Simulation summary

At the SevenNet-l3i5 (machine-learned potential) level, HfCuAl (P6̄m2) shows a second-order elastic constant C44 of 58.60 GPa, a ν_VRH of 0.337, a vL (polycrystal) of 4.649 km s⁻¹, a transverse sound velocity vt of the polycrystalline aggregate of 2.307 km s⁻¹ and a Debye characteristic temperature from elastic data of 302.2 K. According to DFT (PBEsol), YScCuIn (F4̄3m) has a second-order elastic constant C44 of 30.06 GPa, a directionally averaged bare plasma frequency of 2.746 eV, a ρ0λ averaged over transport directions of 18.74 10⁻¹⁶ Ω m², a ν_VRH of 0.348, a vL (polycrystal) of 4.296 km s⁻¹ and a transverse sound velocity vt of the polycrystalline aggregate of 2.073 km s⁻¹. At the MACE-MPA-0 (machine-learned potential) level, BeCuAgGeS₄ (I4̄) shows a second-order elastic constant C44 of 31.27 GPa, a ν_VRH of 0.337, a vL (polycrystal) of 4.961 km s⁻¹, a transverse sound velocity vt of the polycrystalline aggregate of 2.462 km s⁻¹ and a Debye characteristic temperature from elastic data of 309.1 K. At the SevenNet-0 (machine-learned potential) level, CoCuAl (P4/nmm) shows a second-order elastic constant C44 of 62.96 GPa and a ν_VRH of 0.366. At the PET-MAD-S 1.6+D3(BJ) (machine-learned potential) level, CsPbSb (P6₃mc) shows a second-order elastic constant C44 of 16.06 GPa, a ν_VRH of 0.241, a vL (polycrystal) of 2.475 km s⁻¹, a transverse sound velocity vt of the polycrystalline aggregate of 1.446 km s⁻¹ and a Debye characteristic temperature from elastic data of 136.7 K. At the PET-OMat-S (machine-learned potential) level, Ag2HgSiTe4 (I-42m) shows a second-order elastic constant C44 of 18.89 GPa, an ω_max(Γ) of the simulation cell of 325.1 cm-1, a ν_VRH of 0.339, a vL (polycrystal) of 3.037 km s⁻¹, a transverse sound velocity vt of the polycrystalline aggregate of 1.498 km s⁻¹ and a Debye characteristic temperature from elastic data of 156.9 K. According to MACE-MPA-0 (machine-learned potential), HfPdZn₄ (P6/mmm) has a second-order elastic constant C44 of 32.98 GPa, a ν_VRH of 0.317, a vL (polycrystal) of 4.224 km s⁻¹, a transverse sound velocity vt of the polycrystalline aggregate of 2.185 km s⁻¹ and a Debye characteristic temperature from elastic data of 291.2 K. At the MACE-MPA-0 (machine-learned potential) level, Ca2OS (R-3m) shows a second-order elastic constant C44 of 54.76 GPa, a ν_VRH of 0.255, a vL (polycrystal) of 6.949 km s⁻¹, a transverse sound velocity vt of the polycrystalline aggregate of 3.987 km s⁻¹ and a Debye characteristic temperature from elastic data of 500.4 K. At the DFT (LDA) level, AgBiSTe (R3m) shows a second-order elastic constant C44 of 27.01 GPa, a ν_VRH of 0.341, a vL (polycrystal) of 3.592 km s⁻¹, a transverse sound velocity vt of the polycrystalline aggregate of 1.762 km s⁻¹ and a Debye characteristic temperature from elastic data of 203.8 K. At the MACE-MPA-0 (machine-learned potential) level, Ti₂WPd (P4/mmm) shows a second-order elastic constant C44 of 60.41 GPa, a ν_VRH of 0.326, a vL (polycrystal) of 4.897 km s⁻¹, a transverse sound velocity vt of the polycrystalline aggregate of 2.488 km s⁻¹ and a Debye characteristic temperature from elastic data of 330.3 K. According to MACE-MPA-0 (machine-learned potential), Sr₂IrAuC (P4/mmm) has a second-order elastic constant C44 of 9.87 GPa, a ν_VRH of 0.311, a vL (polycrystal) of 3.488 km s⁻¹, a transverse sound velocity vt of the polycrystalline aggregate of 1.826 km s⁻¹ and a Debye characteristic temperature from elastic data of 211.2 K. At the DFT (r2SCAN) level, MgZrIrIn (F-43m) shows a second-order elastic constant C44 of 96.72 GPa, a ν_VRH of 0.328, a vL (polycrystal) of 4.678 km s⁻¹, a transverse sound velocity vt of the polycrystalline aggregate of 2.364 km s⁻¹ and a Debye characteristic temperature from elastic data of 301.4 K. At the PET-OMAD-S+D3(BJ) (machine-learned potential) level, YZnPS (R3̄m) shows a second-order elastic constant C44 of 24.07 GPa and a ν_VRH of 0.280. At the PET-MAD-S 1.6 (machine-learned potential) level, Ti₅ZnAl₄ (P4/mmm) shows a second-order elastic constant C44 of 108.5 GPa, a ν_VRH of 0.256, a vL (polycrystal) of 6.789 km s⁻¹, a transverse sound velocity vt of the polycrystalline aggregate of 3.888 km s⁻¹ and a Debye characteristic temperature from elastic data of 511.6 K. At the SevenNet-l3i5 (machine-learned potential) level, La₂OSeF₂ (R3̄m) shows a second-order elastic constant C44 of 37.17 GPa, a ν_VRH of 0.302, a vL (polycrystal) of 4.833 km s⁻¹, a transverse sound velocity vt of the polycrystalline aggregate of 2.575 km s⁻¹ and a Debye characteristic temperature from elastic data of 323.1 K. According to PET-OMat-S (machine-learned potential), GdAgGa₂Al (I4̄m2) has a second-order elastic constant C44 of 48.28 GPa, a ν_VRH of 0.261, a vL (polycrystal) of 4.274 km s⁻¹, a transverse sound velocity vt of the polycrystalline aggregate of 2.432 km s⁻¹ and a Debye characteristic temperature from elastic data of 298.2 K. According to DFT (PBEsol), Al₂Tl₂SSe₃ (P3m1) has a second-order elastic constant C44 of 28.31 GPa, a ν_VRH of 0.266, a vL (polycrystal) of 3.758 km s⁻¹, a transverse sound velocity vt of the polycrystalline aggregate of 2.122 km s⁻¹ and a Debye characteristic temperature from elastic data of 249.4 K. According to PET-OMAD-S (machine-learned potential), PdCu₂In (P4/mmm) has a second-order elastic constant C44 of 64.14 GPa, a ν_VRH of 0.351, a vL (polycrystal) of 4.388 km s⁻¹, a transverse sound velocity vt of the polycrystalline aggregate of 2.104 km s⁻¹ and a Debye characteristic temperature from elastic data of 290.1 K. According to SevenNet-0 (machine-learned potential), HfAuZn4 (P6/mmm) has a second-order elastic constant C44 of 9.83 GPa, a ν_VRH of 0.410, a vL (polycrystal) of 3.738 km s⁻¹, a transverse sound velocity vt of the polycrystalline aggregate of 1.457 km s⁻¹ and a Debye characteristic temperature from elastic data of 194.1 K. At the PET-MAD-S 1.6 (machine-learned potential) level, MoSiSb (P4/nmm) shows a second-order elastic constant C44 of 78.88 GPa and a ν_VRH of 0.291. According to DFT (LDA), BaAs (P6̄m2) has a second-order elastic constant C44 of 18.55 GPa, a ν_VRH of 0.304, a vL (polycrystal) of 3.454 km s⁻¹, a transverse sound velocity vt of the polycrystalline aggregate of 1.833 km s⁻¹ and a Debye characteristic temperature from elastic data of 188.1 K. According to DFT (PBEsol), Ge₈SSe₃Te₄ (R3̄m) has a second-order elastic constant C44 of 63.32 GPa, a ν_VRH of 0.221, a vL (polycrystal) of 4.373 km s⁻¹, a transverse sound velocity vt of the polycrystalline aggregate of 2.616 km s⁻¹ and a Debye characteristic temperature from elastic data of 301.7 K. At the GFN1-xTB (tight binding) level, Al₅P₄Sb (I4̄m2) shows a second-order elastic constant C44 of 17.48 GPa, a ν_VRH of 0.353, a calculated Vickers hardness (empirical relation) of 3.508 GPa, a vL (polycrystal) of 5.970 km s⁻¹, a transverse sound velocity vt of the polycrystalline aggregate of 2.847 km s⁻¹ and a Debye characteristic temperature from elastic data of 340.0 K. At the PET-OMat-S (machine-learned potential) level, LaRu2GeAs (I4mm) shows a second-order elastic constant C44 of 65.80 GPa, a ν_VRH of 0.259, a vL (polycrystal) of 4.876 km s⁻¹, a transverse sound velocity vt of the polycrystalline aggregate of 2.781 km s⁻¹ and a Debye characteristic temperature from elastic data of 345.0 K. According to DFT (PBEsol), SrCuN (P4₂/mmc) has a second-order elastic constant C44 of 35.44 GPa, a ν_VRH of 0.293, a vL (polycrystal) of 5.300 km s⁻¹, a transverse sound velocity vt of the polycrystalline aggregate of 2.868 km s⁻¹ and a Debye characteristic temperature from elastic data of 370.7 K. According to MACE-MPA-0 (machine-learned potential), HfGaSe (P4/nmm) has a second-order elastic constant C44 of 62.34 GPa and a ν_VRH of 0.267. According to PET-OMat-S (machine-learned potential), Cs₅CuO₂Te (P4/mmm) has a second-order elastic constant C44 of 5.36 GPa, a ν_VRH of 0.316, a vL (polycrystal) of 2.508 km s⁻¹, a transverse sound velocity vt of the polycrystalline aggregate of 1.301 km s⁻¹ and a Debye characteristic temperature from elastic data of 127.6 K. According to PET-OMat-S (machine-learned potential), Li₄AgCl₅ (R3m) has a second-order elastic constant C44 of 7.57 GPa, a ν_VRH of 0.357, a vL (polycrystal) of 3.869 km s⁻¹, a transverse sound velocity vt of the polycrystalline aggregate of 1.822 km s⁻¹ and a Debye characteristic temperature from elastic data of 217.3 K. At the PET-OMat-S (machine-learned potential) level, CaSc2Ni3 (P4/mmm) shows a second-order elastic constant C44 of 29.94 GPa, a ν_VRH of 0.311, a vL (polycrystal) of 4.969 km s⁻¹, a transverse sound velocity vt of the polycrystalline aggregate of 2.603 km s⁻¹ and a Debye characteristic temperature from elastic data of 335.8 K. According to PET-OMat-S (machine-learned potential), Y2PtTe (R3m) has a second-order elastic constant C44 of 37.87 GPa, a ν_VRH of 0.300, a vL (polycrystal) of 3.694 km s⁻¹, a transverse sound velocity vt of the polycrystalline aggregate of 1.974 km s⁻¹ and a Debye characteristic temperature from elastic data of 217.3 K. At the DFT (PBEsol) level, YRhTe (F4̄3m) shows a second-order elastic constant C44 of 48.30 GPa, a ν_VRH of 0.301, a vL (polycrystal) of 4.756 km s⁻¹, a transverse sound velocity vt of the polycrystalline aggregate of 2.537 km s⁻¹ and a Debye characteristic temperature from elastic data of 299.5 K. At the MACE-MPA-0 (machine-learned potential) level, CsAg₂CeCl₆ (R3) shows a second-order elastic constant C44 of 2.55 GPa, a ν_VRH of 0.421, a vL (polycrystal) of 2.490 km s⁻¹, a transverse sound velocity vt of the polycrystalline aggregate of 0.922 km s⁻¹ and a Debye characteristic temperature from elastic data of 99.62 K.